Calculated properties

1. Ta impurity at the fcc Ir Σ9 (221)[1$\bar{1}$0] symmetric tilt GB, sitting substitutionally on Ir positions, solute excess counted as 4.51 solute atoms per nm²: DFT (r2SCAN) shortest Ta-Ir distance 2.68 Å, shortest Ta-Ta distance 2.72 Å, Bader charge of the Ta solute 1.54 e, expansion normal to the boundary, relative to the clean one 0.06 Å